First-principles data

crystal  space group  case  theory  remark  result
skutterudite Ge3Ir2S3  -  Ir vacancy, Wyckoff site 18f, x = 0.0, y = 0.5, z = 0.75, optimal growth conditions for forming this defect  r2SCAN with HSE06 band edges  further charges may be stable  defect formation enthalpy with the Fermi energy at midgap 2.08 eV
SrCa5S6  C2/m  La on Ca's site, site 4g at 0 0.33 0, in the growth that favours it most  r2SCAN with HSE06 band edges  further charges may be stable  defect formation enthalpy with the Fermi energy at midgap -0.86 eV
YP3O9  P21/m  (001) surface, ending in YO over O and 2 O  r2SCAN  -  energy of filled surface states above the top of the valence band 0.90 eV; energy of the lowest unoccupied surface state below the CBM 1.14 eV; directionally averaged tensile surface stress -0.1 N/m
Li6Nb2O7 (lithium niobium oxide)  P-1  (1-20) face, outermost layer Li, subsurface Li4Nb2O7, from the bulk band edges  r2SCAN  -  EA 2.05 eV
Th-Fe compound ThFe5  P6/mmm  (10-10) face, outermost layer Fe, subsurface 2 Fe and, on the other side, outermost layer ThFe, subsurface Fe  r2SCAN  -  average surface energy 1.89 J/m2; mean direction-averaged surface stress (tensile positive) 1.7 N/m
Mg(BF4)F  C2/c  (010) face, outermost layer 2 F, subsurface B  r2SCAN  -  energy of filled surface states above the top of the valence band 0.71 eV; directionally averaged tensile surface stress 0.5 N/m
CuTaS3 (copper tantalum sulfide)  Pnma  (102) face, outermost layer S, subsurface S  r2SCAN  -  S surface-atom displacement along the outward normal, referenced to the slab center 0.04 angstrom
La3N2 (lanthanum nitride)  P-3m1  -  r2SCAN+rVV10  -  calculated monolayer bandgap E_g 0.00 eV
NaCaBe2(BO3)2F  Cc  (010) face, outermost layer Be2O (out of Be2B2O2), subsurface F, O, O, B2O (out of Be2B2O2) and O  r2SCAN  -  energy of filled surface states above the top of the valence band 1.12 eV; energy of the lowest unoccupied surface state below the CBM 0.26 eV; directionally averaged tensile surface stress 0.8 N/m
Fe2Se3S  Pm  (001) surface, ending in S over Fe, from the bulk band edges  r2SCAN  -  ionization potential 5.08 eV
ferroelectric orthorhombic HfO2  -  O vacancy neighboring F replacing O  r2SCAN  -  association energy (F_{O}^{+} + V_{O}^{2+} ⇌ (F_{O}-V_{O})^{3+}, positive = bound) -0.26 eV; association energy (F_{O}^{+} + V_{O}^{+} ⇌ (F_{O}-V_{O})^{2+}, positive = bound) -0.15 eV; association energy (F_{O}^{+} + V_{O}^{0} ⇌ (F_{O}-V_{O})^{+}, positive = bound) -0.01 eV; association energy (F_{O}^{+} + V_{O}^{-} ⇌ (F_{O}-V_{O})^{0}, positive = bound) 0.23 eV; association energy (F_{O}^{+} + V_{O}^{2-} ⇌ (F_{O}-V_{O})^{-}, positive = bound) 0.46 eV; association energy (F_{O}^{-} + V_{O}^{2-} ⇌ (F_{O}-V_{O})^{3-}, positive = bound) 0.83 eV
CaPd2Ge2 (calcium palladium germanide)  I4/mmm  (001) face, outermost layer Ca, subsurface Ge  r2SCAN  -  electron work function 2.38 eV
rock salt PbSe  -  N replacing Se, growth conditions most conducive to defect formation  r2SCAN+rVV10 with HSE06 band edges  -  defect formation energy at the valence band maximum (q = 0) 3.18 eV; defect formation energy at the valence band maximum (q = -1) 3.19 eV
GaO (gallium oxide)  P41212  N replacing O, growth conditions most conducive to defect formation  r2SCAN with HSE06 band edges  further charges may be stable  defect formation enthalpy with the Fermi energy at midgap 1.63 eV
Ca6Bi2AsP  P21/c  Co replacing Ca, site multiplicity 4, Wyckoff letter e, coordinates 0.14 0.04 0.25  HSE06  -  charge-state transition level (+/0) referenced to the VBM 0.12 eV; charge-state transition level (+/0) under the CBM 1.25 eV; charge-state transition level (0/−) referenced to the VBM 1.13 eV; charge-state transition level (0/−) under the CBM 0.24 eV
C4H4CdN4O6  P21/c  (001) surface, ending in O (out of CHO) over O, N (out of HN), O (out of HO) and O and, on the other side, ending in H (out of HO) over H (out of HN), N, C, N, CH (out of CHO), C, H, C, C, H, C, CHO, N, O, C, N, HN, HO, O, N, Cd, O, 2 O, O, Cd, N, O, HO, HN, N, C, O, N and CHO  r2SCAN+rVV10  -  average surface energy 0.34 J/m2; energy of filled surface states above the top of the valence band 0.80 eV; mean direction-averaged surface stress (tensile positive) 0.2 N/m
double perovskite Sr2CaTeO6  -  (010) face, outermost layer O, subsurface O and SrO, from the bulk band edges  HSE06  -  EA 1.83 eV
GaAl2N3 (gallium aluminum nitride)  Cc  H interstitial  HSE06  -  charge-state transition level (+/−) referenced to the VBM 3.00 eV; charge-state transition level (+/−) under the CBM 1.56 eV
Cu5O4(PO4)2  P-1  (100) face, outermost layer O (out of 3 O), subsurface O, half a plane of P, 2 O (out of 3 O) and O  r2SCAN  -  surface energy γ 0.68 J/m2
RbBaPS4  Pnma  (011) surface, ending in Rb over S, from the bulk band edges  HSE06  -  EA 1.84 eV
Ag2In2TeSe3  C2  In vacancy  r2SCAN+rVV10 with HSE06 band edges  further charges may be stable  charge-state transition level (+/−) referenced to the VBM 0.18 eV; charge-state transition level (+/−) under the CBM 0.75 eV
BiIn3Te6 (bismuth indium telluride)  P21/m  Te-on-Bi antisite, growth conditions most conducive to defect formation  r2SCAN+rVV10 with HSE06 band edges  further charges may be stable  defect formation energy at the valence band maximum (q = +1) 0.00 eV
2H delafossite CuInO2  -  O self-interstitial  r2SCAN with HSE06 band edges  -  charge-state transition level (+/0) referenced to the VBM 0.59 eV; charge-state transition level (+/0) under the CBM 1.09 eV
wurtzite GaN  -  Li replacing Ga neighboring Ca replacing Ga  HSE06  -  M_tot (q = -2) 1 Bohr magnetons; M_tot (q = -3) 0 Bohr magnetons